{"formula": "Zn7Al intermetallic", "sg": "C2/m, no. 12", "xc": "WC", "average DOS within approximately ±0.4 eV of the Fermi level [states/eV per atom]": 0.327}
{"formula": "Sc4Ge2O", "sg": "I4/mmm, no. 139", "xc": "r2SCAN", "average DOS within approximately ±0.4 eV of the Fermi level [states/eV per atom]": 0.754}
{"formula": "yttrium nickel telluride Y2Ni2Te", "sg": "P-6m2, no. 187", "xc": "PBEsol", "average DOS within approximately ±0.4 eV of the Fermi level [states/eV per atom]": 0.864}
{"formula": "Ti2Nb2GaC3", "sg": "P63/mmc", "xc": "HSE06", "average DOS within approximately ±0.4 eV of the Fermi level [states/eV per atom]": 0.363, "isotropic shear modulus μ (Hill approximation) [GPa]": 153.1, "Young's modulus (Voigt–Reuss–Hill average) [GPa]": 369.7, "elastic constant C11 [GPa]": 436.6, "elastic constant C12 [GPa]": 100.3, "elastic constant C13 [GPa]": 121.0}